DFT results

Compound & Space group & System & Theory & Remark & ΔE_sub [eV] \\
\hline
Y2GeSiO7 & Cm & substitutional nitrogen impurity at the oxygen site (site 1 of 5), 1 in 21 & vdW-DF2 & doubtful: it includes the strain energy of another functional's geometry & 4.56 \\
ordered Si0.5Sn0.5 & P1 & substitutional boron impurity at the silicon site (site 4 of 4), 1 in 16 & LDA & - & 0.88 \\
CsHClF & Ima2 & substitutional sulfur impurity at the chlorine site, 1 in 8 & GGA-PBEsol & - & 3.20 \\
full-Heusler Co2ZrGa & - & substitutional aluminum impurity at the gallium site, 1 in 8 & GGA-PBEsol & - & -0.24 \\
K3SbTe4 & I-43m & substitutional phosphorus impurity at the tellurium site, 1 in 16 & GGA-PBEsol & - & 1.90 \\
Sc2InN3 & P-3m1 & substitutional carbon impurity at the nitrogen site (next to 3 In and 3 Sc), 1 in 12 & revPBE & doubtful: it includes the strain energy of another functional's geometry & 2.91 \\
ordered ZnS0.8Se0.2 & I-4 & substitutional mercury impurity at the zinc site (next to 4 S), 1 in 15 & vdW-DF-cx & doubtful: it includes the strain energy of another functional's geometry & 1.15 \\
Mg2Zn4S3Se3 & P3m1 & Al substituting for Zn (site 2 of 4), 1 in 12 & GGA-PBEsol & - & 0.82 \\
NbWO4 & P-6m2 & Sb substituting for W, under +1.5% of biaxial strain in the (0001) plane, 1 in 4 & PET-OMAD-S (machine-learned potential) & doubtful: it includes the strain energy of another functional's geometry & 5.13 \\
Ge3Si3N8 & Pm & O substituting for N (site 6 of 8), 1 in 16 & MACE-MPA-0 (machine-learned potential) & - & -1.81 \\
4H-SiC & P63mc & Ga substituting for Si (site 2 of 2), 1 in 16 & r2SCAN+D3(BJ) & doubtful: it includes the strain energy of another functional's geometry & 2.73 \\
Fe2VN3 & P3m1 & Mn substituting for V, 1 in 4 & MACE-MPA-0 (machine-learned potential) & - & 1.15 \\
ordered Ge0.5Si2.5N4 & Pm & substitutional indium impurity at the silicon site (site 5 of 5), 1 in 15 & PET-OMat-S (machine-learned potential) & - & 5.01 \\
AlScGaN3 & I4mm & substitutional cadmium impurity at the gallium site, 1 in 5 & LDA & doubtful: it includes the strain energy of another functional's geometry & 2.81 \\
ZnCr2O4 (zinc chromite) & I41/amd & substitutional fluorine impurity at the oxygen site, 1 in 16 & GGA-PBE & - & 1.16 \\
SrAg4Sb2 & R-3m & substitutional selenium impurity at the antimony site, 1 in 8 & PET-MAD-S 1.6 (machine-learned potential) & - & -0.84 \\
ordered In0.75Ga0.25S & P3m1 & substitutional cadmium impurity at the indium site (site 1 of 3), 1 in 12 & SevenNet-l3i5+D3(BJ) (machine-learned potential) & - & 0.72 \\
ordered BiGa0.5Al0.5O3 & R3 & substitutional magnesium impurity at the bismuth site (site 1 of 2), 1 in 8 & MACE-MPA-0+D3(BJ) (machine-learned potential) & - & -2.01 \\
ordered Hf0.5Zr0.5S2 & P2/m & substitutional arsenic impurity at the sulfur site (next to 1 Hf and 2 Zr), under +2% of biaxial strain in the (100) plane ({0001} on the underlying hexagonal axes), 1 in 16 & PBE+D3(BJ) & - & 2.75 \\
Hf2ZrSe3Te3 & P3m1 & substitutional tin impurity at the hafnium site (site 2 of 2), 1 in 8 & LDA & doubtful: it includes the strain energy of another functional's geometry & 2.99 \\
Al4BAs4Sb & P1 & substitutional lead impurity at the aluminum site (site 1 of 4), 1 in 12 & GGA-PBE & doubtful: it includes the strain energy of another functional's geometry & 1.85 \\
cubic Laves phase CaPt2 & - & substitutional indium impurity at the platinum site, 1 in 16 & GGA-PBE & - & 0.53 \\
ordered Ti0.5Zr0.5N & R-3m & substitutional phosphorus impurity at the nitrogen site, 1 in 14 & SevenNet-l3i5 (machine-learned potential) & - & 2.31 \\
BaZnOS (barium zinc oxysulfide) & Cmcm & substitutional strontium impurity at the barium site, 1 in 8 & PET-OMAD-S (machine-learned potential) & - & 0.06 \\
LiNbO2 & P63/mmc & F substituting for O, 1 in 16 & r²SCAN & - & 1.89 \\
ordered Sc0.25In0.25Al0.5N & I-4 & substitutional tin impurity at the indium site, under -1% of biaxial strain in the (001) plane, 1 in 4 & MACE-MPA-0+D3(BJ) (machine-learned potential) & - & 0.18 \\
MoAs & P63/mmc & Sb substituting for Mo (site 2 of 2), 1 in 16 & GGA-PBE & doubtful: it includes the strain energy of another functional's geometry & 3.51 \\
Hf2TiC3 & P-3m1 & Zr substituting for Ti, 1 in 4 & r²SCAN & - & -0.03 \\
MoNiSi & F-43m & substitutional iron impurity at the nickel site, 1 in 8 & rSCAN & doubtful: it includes the strain energy of another functional's geometry & -0.17 \\
Ag2Cu3Se4 & P-43m & Mg substituting for Ag (site 1 of 2), 1 in 8 & MACE-MPA-0 (machine-learned potential) & - & -2.44 \\
ordered MnS0.5Se0.5 & R-3m & substitutional antimony impurity at the selenium site, 1 in 7 & PET-OMat-S (machine-learned potential) & - & 1.22 \\
HgZn2SeTe2 & Cm & substitutional gallium impurity at the mercury site, under +4.5% of biaxial strain in the (10-10) plane (on the ordered crystal's own axes), 1 in 4 & GGA-PBEsol & - & 0.08 \\